We ran r²SCAN+rVV10 on one Ar atom in non-crystalline MgSiO₃ (static geometry at the minimum-energy site of one simulation cell, centre 2.3 Å from the closest atom of the guest-free glass, closest contact Ar···O = 2.86 Å) (remark: a learned potential made the glass; bonds of the glass change) and found that its atoms-in-molecules (AIM) charge on argon is -0.03 e, its maximum atomic displacement of the glass is 0.56 angstrom and its strain energy of the glass network is 0.22 eV.